r2SCAN+rVV10 predicts that the (10-10) facet of InLa3Ru (space group P6_3/mmc, No. 194) (film thickness 19.5 Å) has a surface energy of 0.81 J/m². GAM predicts that the (101) facet of FeHf4Si (space group P4/mcc, No. 124) (film thickness 8.2 Å) (remark: doubtful: it includes the strain energy of another functional's geometry) has a surface energy of 2.48 J/m². PBEsol gives Sn2SrZn (space group P2_1/m, No. 11) a lowest optical phonon at the zone centre (negative if imaginary) of 51.77 cm⁻¹. HSE06 predicts that the (11-20) facet of CSY2 (space group P6_3/mmc, No. 194) (film thickness 9.2 Å) has a surface energy of 1.61 J/m². HSE06 predicts that the (10-10) facet of F6LiOs (space group R-3, No. 148) (film thickness 4.6 Å) has an ionization potential of 9.24 eV. AM05 predicts that Ru3Te6V (space group R-3, No. 148) has a density of states within about 0.4 eV of the Fermi level of 0.503 states/eV per atom. MACE-MPA-0 (machine-learned potential) gives neutral interstitial arsenic in silver arsenate (Ag3AsO4) (space group P-1, No. 2) (32-atom supercell, elemental reference states) a defect formation energy of 1.40 eV. PET-OMAD-S (machine-learned potential) gives CaSeTeY (space group R3m, No. 160) an elastic constant C44 of 48.31 GPa, a Poisson's ratio (Hill average) of 0.263, a longitudinal speed of sound in a polycrystal of 4.280 km/s, a transverse speed of sound in a polycrystal of 2.427 km/s and an elastic Debye temperature of 269.9 K. r²SCAN gives Cl substituting for S (site 2 of 2) in Y4GaAsS2 (space group P2/m) (1 in 8) a substitution energy of 1.15 eV. HSE06 predicts that the (11-20) facet of CuSnZr (space group P-6m2, No. 187) (film thickness 4.4 Å) (remark: doubtful: it includes the strain energy of another functional's geometry) has a surface energy of 1.42 J/m². r²SCAN gives the (110) surface of Ta2W2VC5 (space group I4/mmm) (6.5 Å film) a surface energy of 1.44 J/m². PBEsol gives neutral boron at an interstitial site in Ca3Pd2 (space group P4/mbm, No. 127) (30-atom supercell, Ca-rich conditions) a defect formation energy of 1.30 eV. r²SCAN gives CoFe2NiPd (space group P4mm, No. 99) a net moment of 1.76 μB per atom. optB88-vdW predicts that Mg2VO4 (space group Fd-3m) has a density of states within about 0.4 eV of the Fermi level of 0.371 states/eV per atom, a spin polarisation near the Fermi level of 99.88 % and a largest spin moment on one atom of 0.953 μB. PET-OMAD-S (machine-learned potential) predicts that InRu2Ta (space group Fm-3m, No. 225) has an energy of formation of -0.30 eV per atom. r²SCAN gives the (100) facet of AlCoTi (space group Cmcm, No. 63) (film thickness 7.7 Å) a theoretical band gap of 0.00 eV.